Computed values

formula, case, theory, remark, "core-level W 4f7/2 binding energy (from the Fermi level, calibrated to one measured line) [eV]", core-level W 4f7/2 binding-energy shift (relative to the substrate's own line) [eV]
uncovered (110) face of tungsten, "surface W atom (bonded to 10 W, and to N of the adsorbate; 0.1 Å above the adsorbate-free surface's top heavy atom; one of 2 alike) beside the adsorbed product of the step NMe2* → MeN=CH2* + H* (earlier: NMe2 is adsorbed alone), adsorbed at an areal density of 0.88/nm²", PBEsol ΔSCF on r2SCAN+rVV10 geometries, "its lab check passed, but had no case like this; the product may have lower forms", 31.29, -0.10